First-principles data

Crystal  Case  Functional  Remark  ΔE$_{a}$ vs Zr self-diffusion, vacancy hop (barrier difference − binding) [eV]
substitutional Ge on the Zr site in amorphous ZrB$_{2}$  mean value over the sites sampled  r²SCAN  not checked against measurements; a learned potential made the glass; some hops end in hardly any well; some hops differ from the host atom's; only 2 sites gave a value; sites were chosen for an easy hop of the host's atom  -0.82